Calculated properties

Crystal	Space group	Method	Energy of formation [eV/atom]
Li4MgO3	R-3m, no. 166	r2SCAN	-2.2
Cu4TiS4	P-43m, no. 215	HSE06	-0.8
Mg8TiBe8Sn15P32	P-4, no. 81	r2SCANh	-0.3
GeAs2Te4	R3m, no. 160	rev-vdW-DF2	0.0
ThPa3V5Si3O28	P1, no. 1	r2SCAN	-3.1
Co2AlP	P4/mmm, no. 123	r2SCAN	-0.3
CsScTe2	R-3m, no. 166	r2SCAN+rVV10	-1.5
Bi12Se19	R-3m, no. 166	r2SCAN+rVV10	-0.4
MgTiPd2	Fm-3m	r2SCAN	-0.6
Sc15HfO24	R-3	r2SCAN	-3.8
V2AsSe	P-6m2	r2SCAN	-0.8
layered perovskite NaLaTiO4	-	r2SCAN	-3.2
Cd4(SH)S3Cl	P21/m, no. 11	HSE06+D3	-0.7
CsMgSb	P4/nmm, no. 129	r2SCAN	-0.7
LiNb6O12	C2/c	r2SCANh	-2.7
ThSn2O4	I4/mmm	r2SCAN+rVV10	-2.6